Computed values

Within a mean-field microkinetic model on rev-vdW-DF2 (worse than guessing on published processes), thermal ALD of TiSi2 on Si/Ti-terminated C54-TiSi2(131) (axes a < b < c) from Ti(N(CH3)2)4, then Si2H6 (doses: 10 Pa for 2 s then 100 Pa for 10 s, with 5 s purges) (remark: this model missed its lab check; the model has no sink for the precursor's carbon, so any that stays limits growth; saturation is unsure, as dense layers rebuild the surface; no growth of TiSi2, with solid C favoured; that may be false, as this functional puts deposition too far uphill) is found to have a net Si deposition per ALD cycle at 200 °C of 0.00 atoms/nm², a net Ti deposition per ALD cycle at 200 °C of 0.00 atoms/nm², a net Si deposition per ALD cycle at 300 °C of 0.00 atoms/nm², a net Ti deposition per ALD cycle at 300 °C of 0.00 atoms/nm², a net Si deposition per ALD cycle at 400 °C of 0.00 atoms/nm² and a net Ti deposition per ALD cycle at 400 °C of 0.00 atoms/nm².
Within a mean-field microkinetic model on RPBE//rev-vdW-DF2 (worse than guessing on published processes), the Ti<sub>5</sub>Si<sub>3</sub> film grown by thermal ALD from successive Ti(C<sub>6</sub>H<sub>6</sub>)<sub>2</sub>, SiCl<sub>4</sub> and H<sub>2</sub> exposures, in that order, on Si/Ti-terminated Ti<sub>5</sub>Si<sub>3</sub>(0001) (doses: 10 Pa for 2 s then 100 Pa for 10 s then 100 Pa for 10 s, with 5 s purges) (remark: this model missed its lab check; growth from the precursor alone may be false; the model has no sink for the precursor's carbon, so any that stays limits growth; some by-products' volatility is assumed; no growth of Ti5Si3; that may be false, as this functional puts deposition too far uphill) is found to have a net Si deposition per ALD cycle at 100 °C of 0.0064 atoms/nm², a net Ti deposition per ALD cycle at 100 °C of 0.00 atoms/nm², a net Si deposition per ALD cycle at 300 °C of -0.078 atoms/nm² and a net Ti deposition per ALD cycle at 300 °C of -0.13 atoms/nm².